As2GaIn5N4 in P1, P atom occupying an As lattice site (next to 1 Ga and 3 In), substitution level 1/4 / HSE12 / density of states within about 0.4 eV of the Fermi level: 0.029 states/eV per atom
H6KRhSr in F-43m, (110) surface plane, 8.1 Å thin film / mBEEF (remark: doubtful: it includes the strain energy of another functional's geometry) / surface energy: 0.4 J/m²
Ge4SnTe5 in Cm, (010) surface plane, 8.4 Å thin film / PBEsol / ionization potential: 4.5 eV
CoHf2Sn in P21/m, (100) surface plane, 16.3 Å thin film / r2SCAN / surface energy: 1.4 J/m²